DFT results

1. Ir4MgZnAl2 (I4/mmm): DFT-PBEsol enthalpy of formation -0.6 eV per atom
2. CsCd2BO3Cl2 (R32): DFT (LDA) (remark: doubtful: it includes the strain energy of another functional's geometry) enthalpy of formation -1.8 eV per atom
3. Al5LaY4 (P4/mmm): PET-OMat-S (machine-learned potential) enthalpy of formation -0.4 eV per atom
4. Pd6NiSn (P4/mmm): SOGGA enthalpy of formation -0.2 eV per atom
5. HfS4Sr2 (Pbam): DFT-PBEsol enthalpy of formation -2.0 eV per atom
6. Cd5HgS3Te2Se (Cm): PBEsol+D3 (remark: doubtful: it includes the strain energy of another functional's geometry) enthalpy of formation -0.5 eV per atom
7. NbSi2Zr2 (P4/mbm): DFT (r2SCAN) enthalpy of formation -0.9 eV per atom
8. S7SeV4 (P3m1): MACE-MPA-0 (machine-learned potential) (remark: doubtful: it includes the strain energy of another functional's geometry) enthalpy of formation -0.8 eV per atom
9. RuSiTi (P-62m): hybrid DFT (HSE06) (remark: doubtful: it includes the strain energy of another functional's geometry) enthalpy of formation -1.0 eV per atom
10. TaNbAgS4 (P3m1): r2SCAN+D3(BJ) enthalpy of formation -1.1 eV per atom
11. BiPt16Sb (C2/m): OFR2 (remark: doubtful: it includes the strain energy of another functional's geometry) enthalpy of formation 0.0 eV per atom
12. Mo2S10W3 (Cm): rVV10 enthalpy of formation -0.9 eV per atom
13. SrMgPt2Si2 (P-3m1): PET-OMAD-S (machine-learned potential) enthalpy of formation -0.9 eV per atom
14. Cl5CuLi4 (R3m): WC (remark: doubtful: it includes the strain energy of another functional's geometry) enthalpy of formation -1.6 eV per atom
15. GaLa4Sb (C2/c): rev-vdW-DF2 (remark: doubtful: it includes the strain energy of another functional's geometry) enthalpy of formation -0.6 eV per atom
16. As4In5Sb (Imm2): DFT-PBEsol enthalpy of formation -0.2 eV per atom